PET-OMat-S (machine-learned potential) gives a neutral Al-on-Ni antisite (12-fold site) in Al2Ni3Be in Cmmm (24-atom cell, μi = μi(pure element)) a defect formation energy of 1.18 eV.
DFT-r2SCAN predicts that a neutral Mg-on-Zn antisite in MgZnO2 in C2/m (32-atom cell, from the pure elements) (remark: doubtful: it includes the strain energy of another functional's geometry) has a defect formation energy of -2.92 eV.
MACE-MPA-0 (machine-learned potential) predicts that a neutral Fe monovacancy in FeCo in P2_1/m (Fe-rich environment, 32 atoms per supercell) has a defect formation energy of 1.81 eV.
AM05 predicts that neutral interstitial Ge in Al2Ga2GeO8 in C2/m (26-atom cell, μi = μi(pure element)) (remark: doubtful: it includes the strain energy of another functional's geometry) has a defect formation energy of 4.95 eV.
DFT-r2SCAN predicts that a neutral Si-on-Ge antisite in Ge3Si3N8 in R-3m (28-atom cell, from the pure elements) (remark: doubtful: it includes the strain energy of another functional's geometry) has a defect formation energy of -2.45 eV.
SevenNet-0 (machine-learned potential) predicts that a neutral In monovacancy in ordered Al0.75In0.25N in Pm-3m (32-atom cell, μi = μi(pure element)) has a defect formation energy of 2.62 eV.
DFT-PBE predicts that a neutral Si-on-Ge antisite in ordered Ge0.1Si0.9 in R3m (Si-rich environment, 40 atoms per supercell) (remark: doubtful: it includes the strain energy of another functional's geometry) has a defect formation energy of 0.04 eV.
DFT (LDA) gives a neutral Te monovacancy in SnPbSe2Te in R3m (35-atom cell, μi = μi(pure element)) (remark: doubtful: it includes the strain energy of another functional's geometry) a defect formation energy of 0.77 eV.
DFT-PBE predicts that a neutral Si-on-Sn antisite in SnMg2SiN4 in I-4 (40-atom cell, μi = μi(pure element)) has a defect formation energy of -2.80 eV.
DFT-PBE predicts that a neutral Cd monovacancy (next to 2 S and 4 Se) in ordered CdS0.5Se0.5 in P4/mmm (32-atom cell, μi = μi(pure element)) (remark: doubtful: it includes the strain energy of another functional's geometry) has a defect formation energy of 2.02 eV.
PET-MAD-S 1.6 (machine-learned potential) gives a neutral Ag monovacancy in TaAgS3 in Cmcm (30-atom cell, μi = μi(pure element)) a defect formation energy of 0.19 eV.
DFT-PBEsol predicts that a neutral Al-on-In antisite in Cu2InAlO4 in P-3m1 (32-atom cell, from the pure elements) has a defect formation energy of -4.22 eV.
DFT-PBE predicts that a neutral Ti monovacancy in BST50 in Imm2 (30-atom cell, μi = μi(pure element)) has a defect formation energy of 14.26 eV.
DFT-PBE gives a neutral Zr-on-Mo antisite in MoZrLi2O6 in R3 (40-atom cell, μi = μi(pure element)) a defect formation energy of 0.69 eV.
MACE-MPA-0 (machine-learned potential) predicts that a neutral Al monovacancy (site 2 of 4) in Al5Ti3 in Pmmm (Al-rich environment, 32 atoms per supercell) has a defect formation energy of 1.74 eV.
DFT-PBEsol gives a neutral Ga-on-Zn antisite in IGZO in R3m (28-atom cell, μi = μi(pure element)) a defect formation energy of -0.31 eV.
DFT-PBE gives a neutral vacancy (site 2 of 2) in dhcp aluminum (48-atom cell, μi = μi(pure element)) a defect formation energy of 0.58 eV.
MACE-MPA-0 (machine-learned potential) predicts that a neutral O vacancy (site 1 of 4) in Mg4GeSiO8 in P3m1 (28-atom cell, from the pure elements) has a defect formation energy of 4.48 eV.
PW91 gives a neutral C interstitial in TaNbMoP3 in P3m1 (under +1% of biaxial strain in the (0001) plane, 24-atom cell, from the pure elements) (remark: doubtful: it includes the strain energy of another functional's geometry) a defect formation energy of 3.56 eV.
PW91 predicts that a neutral Te monovacancy (next to 4 In and 2 Li) in lithium indium telluride in P4/mmm (32-atom cell, μi = μi(pure element)) (remark: doubtful: it includes the strain energy of another functional's geometry) has a defect formation energy of 0.56 eV.
DFT-PBE gives a neutral interstitial N atom in AuLaGe in P6_3mc (24-atom cell, μi = μi(pure element)) a defect formation energy of -0.54 eV.
rev-vdW-DF2 gives a neutral Te-on-Mo antisite in HfMoSe3Te in P3m1 (24-atom cell, from the pure elements) a defect formation energy of 3.92 eV.
DFT-PBE gives a neutral Se-on-Ta antisite in MoTaS2Se2 in P-6m2 (24-atom cell, μi = μi(pure element)) (remark: doubtful: it includes the strain energy of another functional's geometry) a defect formation energy of 5.17 eV.
DFT (LDA) gives a neutral Mg monovacancy in pyrite-type magnesium peroxide (Mg-rich environment, 24 atoms per supercell) a defect formation energy of 8.56 eV.
DFT-r2SCAN gives a neutral B monovacancy (site 1 of 2) in boron nitride in P-6m2 (B-rich environment, 36 atoms per supercell) (remark: doubtful: it includes the strain energy of another functional's geometry) a defect formation energy of 10.41 eV.
DFT (LDA) predicts that a neutral Si-on-Ti antisite (site 2 of 2) in TiSiC2 in P3m1 (32-atom cell, μi = μi(pure element)) (remark: doubtful: it includes the strain energy of another functional's geometry) has a defect formation energy of 0.53 eV.
DFT-PBEsol predicts that a neutral Sn monovacancy (12-fold site) in Remeika phase Sn13Co4La3 (40-atom cell, μi = μi(pure element)) has a defect formation energy of 0.22 eV.
DFT (LDA) predicts that a neutral Al-on-B antisite in AlBN2 in R3m (28-atom cell, μi = μi(pure element)) (remark: doubtful: it includes the strain energy of another functional's geometry) has a defect formation energy of -1.50 eV.
DFT-PBEsol gives neutral interstitial Al in SC16 aluminum arsenide (Al-rich environment, 32 atoms per supercell) a defect formation energy of 2.36 eV.
DFT-r2SCAN gives a neutral Sn interstitial in Sn4As3 in R-3m (28-atom cell, Sn-rich) a defect formation energy of 2.32 eV.
DFT-PBE gives a neutral O monovacancy (site 2 of 4) in ordered Sn0.5Si0.5O2 in P2_1 (24-atom cell, μi = μi(pure element)) (remark: doubtful: it includes the strain energy of another functional's geometry) a defect formation energy of 3.30 eV.
PBE+D3 gives a neutral Li monovacancy in layered α-lithium aluminate (28-atom cell, μi = μi(pure element)) (remark: doubtful: it includes the strain energy of another functional's geometry) a defect formation energy of 5.21 eV.